DFT results

Within PBEsol, MoNbN₂ (space group P-6m2, hexagonal) (under an applied pressure of 7.5 GPa) is found to have a density of states within about 0.2 eV of the Fermi level of 0.423 states/eV per atom and a mean Fermi velocity of 5.126 10⁵ m/s.
SrHg2As2 (space group P-3m1) was studied in r2SCAN, where its density of states within about 0.2 eV of the Fermi level equals 0.061 states/eV per atom.
Within PBEsol, ordered CdS₀.₆Se₀.₄ (space group R-3m, rhombohedral) (remark: doubtful) is found to have a density of states within about 0.2 eV of the Fermi level of 0.116 states/eV per atom.
Within r2SCAN, BaCuO2 (space group Pmma) is found to have a density of states within about 0.2 eV of the Fermi level of 0.296 states/eV per atom, a spin polarisation near the Fermi level of 24.31 %, a largest spin moment on one atom of 0.524 μB and an energy relative to the Cmcm structure of 80.83 meV/atom.
Within PBE, ZnMn (space group Pm-3m, cubic) is found to have a density of states within about 0.2 eV of the Fermi level of 0.559 states/eV per atom, a mean Fermi velocity of 3.140 10⁵ m/s, a spin polarisation near the Fermi level of -10.61 %, an elastic constant C11 of 94.71 GPa, an elastic constant C12 of 106.4 GPa and an elastic constant C44 of 105.6 GPa.
KYAg8 (space group C2/m) (-1.5% biaxial strain in the (001) plane) was studied in PBE, where its density of states within about 0.2 eV of the Fermi level equals 0.350 states/eV per atom and its mean in-plane stress, positive in tension equals -0.411 GPa.
Within PBEsol, RuPd₅Ge₃ (space group Amm2, orthorhombic) is found to have a density of states within about 0.2 eV of the Fermi level of 0.524 states/eV per atom.
Within PBEsol, hexagonal InNi₂ (remark: doubtful) is found to have a density of states within about 0.2 eV of the Fermi level of 0.676 states/eV per atom.
Within PBEsol, MoW₂N₃ (space group P-6m2, hexagonal) (ε = -3% along [1-100], all other strain components zero) is found to have a density of states within about 0.2 eV of the Fermi level of 0.520 states/eV per atom, an energy relative to the unstrained cell of 20.34 meV/atom and a uniaxial stress, positive in tension of -21.99 GPa.
Within PBE, NiCoHfSi₂ (space group I-4m2, tetragonal) ([001] axis strained uniaxially by -3%) is found to have a density of states within about 0.2 eV of the Fermi level of 0.611 states/eV per atom, a spin polarisation near the Fermi level of -12.25 %, a largest spin moment on one atom of 0.525 μB, an energy relative to the unstrained cell of 7.777 meV/atom and a uniaxial stress, positive in tension of -5.694 GPa.
Within r2SCAN, PtIrGe₂ (space group Pmn2₁, orthorhombic) ((001) plane strained biaxially by +0.8%) is found to have a density of states within about 0.2 eV of the Fermi level of 0.141 states/eV per atom, an energy relative to the unstrained cell of 1.872 meV/atom and a mean in-plane stress, positive in tension of 2.465 GPa.
Within WC, TaWGe₂Si₂ (space group P4/mmm, tetragonal) is found to have a density of states within about 0.2 eV of the Fermi level of 0.246 states/eV per atom.
Within PBEsol, fluorite-type CoSi2 (space group Fm-3m) (+3% shear strain between [001] and [110]) is found to have a density of states within about 0.2 eV of the Fermi level of 0.355 states/eV per atom and a mean Fermi velocity of 7.212 10⁵ m/s.
PbPt₆Sb (space group P4/mmm, tetragonal) ([110] axis strained uniaxially by +0.75%) was studied in RPBE (remark: doubtful), where its density of states within about 0.2 eV of the Fermi level equals 0.552 states/eV per atom.
Mn5PtNi4 (space group P4/mmm) was studied in r2SCAN, where its density of states within about 0.2 eV of the Fermi level equals 0.335 states/eV per atom, its spin polarisation near the Fermi level equals -12.33 % and its largest spin moment on one atom equals 3.903 μB.
Within r2SCAN+rVV10, Cd₂Hg₂SeTe₃ (space group Pmmm, orthorhombic) (remark: doubtful) is found to have a density of states within about 0.2 eV of the Fermi level of 0.371 states/eV per atom.
Ag3Cu3Sn2 (space group Pmm2) (-1.5% biaxial strain in the (001) plane) was studied in PBE, where its density of states within about 0.2 eV of the Fermi level equals 0.282 states/eV per atom.
Within r2SCAN, MoW₂GeSi₅ (space group Cm, monoclinic) ([001] axis strained uniaxially by +3%) is found to have a density of states within about 0.2 eV of the Fermi level of 0.100 states/eV per atom.
Within PBEsol, LaRu3Si2 (space group P6/mmm) is found to have a density of states within about 0.2 eV of the Fermi level of 0.950 states/eV per atom.
Within LDA, PbZnTa₂ (space group Pmmm, orthorhombic) is found to have a density of states within about 0.2 eV of the Fermi level of 0.596 states/eV per atom.
Sn₄CuAu₃ (space group C2/m, monoclinic) was studied in r2SCAN, where its density of states within about 0.2 eV of the Fermi level equals 0.317 states/eV per atom.
Within r2SCAN, α-Ti is found to have a density of states within about 0.2 eV of the Fermi level of 0.896 states/eV per atom and a mean Fermi velocity of 3.173 10⁵ m/s.
VTaH (space group Cm, monoclinic) was studied in LDA, where its density of states within about 0.2 eV of the Fermi level equals 0.615 states/eV per atom and its mean Fermi velocity equals 4.529 10⁵ m/s.
Within r2SCAN+D3(BJ), YbSi (space group Cmcm, orthorhombic) ([100] axis strained uniaxially by +1.6%) is found to have a density of states within about 0.2 eV of the Fermi level of 0.305 states/eV per atom, an energy relative to the unstrained cell of 1.622 meV/atom and a uniaxial stress, positive in tension of 1.480 GPa.
Within PBEsol, AlAg (space group R-3m, rhombohedral) is found to have a density of states within about 0.2 eV of the Fermi level of 0.349 states/eV per atom, a mean Fermi velocity of 9.087 10⁵ m/s, a shear modulus (Hill average) of 26.71 GPa, a Young's modulus (Hill average) of 73.82 GPa, an elastic constant C11 of 132.0 GPa and an elastic constant C12 of 97.30 GPa.
Within r2SCAN, Al₂RhIr (space group P4/mmm, tetragonal) is found to have a density of states within about 0.2 eV of the Fermi level of 0.254 states/eV per atom and a mean Fermi velocity of 4.641 10⁵ m/s.
PdFeB₂ (space group Amm2, orthorhombic) ((001) plane strained biaxially by +2.4%) was studied in PBE, where its density of states within about 0.2 eV of the Fermi level equals 0.386 states/eV per atom, its mean Fermi velocity equals 3.485 10⁵ m/s, its spin polarisation near the Fermi level equals -15.28 %, its largest spin moment on one atom equals 1.507 μB, its energy relative to the unstrained cell equals 8.020 meV/atom and its mean in-plane stress, positive in tension equals 5.797 GPa.
Within PBEsol, Ga₂NSb (space group P-4m2, tetragonal) (remark: doubtful) is found to have a density of states within about 0.2 eV of the Fermi level of 0.342 states/eV per atom.
Within LDA, TiSiC₂ (space group P-6m2, hexagonal) is found to have a density of states within about 0.2 eV of the Fermi level of 0.113 states/eV per atom.
PdSi (space group P63/mmc) was studied in r2SCAN, where its density of states within about 0.2 eV of the Fermi level equals 0.453 states/eV per atom, its mean Fermi velocity equals 7.140 10⁵ m/s, its shear modulus (Hill average) equals 32.89 GPa, its Young's modulus (Hill average) equals 92.36 GPa, its energy relative to the P213 structure equals -56.19 meV/atom and its Poisson's ratio (Hill average) equals 0.404.
Al₂CoRu (space group P4/mmm, tetragonal) (under an applied pressure of 3 GPa) was studied in PBE, where its density of states within about 0.2 eV of the Fermi level equals 0.552 states/eV per atom and its mean Fermi velocity equals 3.980 10⁵ m/s.
B1 InP was studied in PBEsol, where its density of states within about 0.2 eV of the Fermi level equals 0.525 states/eV per atom, its mean Fermi velocity equals 7.440 10⁵ m/s, its shear modulus (Hill average) equals 38.68 GPa, its Young's modulus (Hill average) equals 100.8 GPa, its elastic constant C11 equals 166.2 GPa and its elastic constant C12 equals 44.43 GPa. Experimentally, InP (F-43m) has a shear modulus of 33 GPa. Experimentally, InP (zincblende, F-43m) has a Young's modulus of 93.8 GPa (isotropic polycrystal average).